Computed values

Task: estimate the r2SCAN result for orthorhombic Cu2Ca2Te3 (Pnma, no. 62).
Answer: formation enthalpy -1.0 eV per atom

Task: estimate the r2SCAN+rVV10 result for hexagonal Zn3O2S (P6_1, no. 169).
Answer: formation enthalpy -1.4 eV per atom

Q: What does r2SCAN give for Ni2NbSi (Pmn21)?
A: The formation enthalpy is -0.6 eV per atom.

Task: estimate the HSE06 result for V4O9(OH) (Aem2).
Answer: formation enthalpy -2.2 eV per atom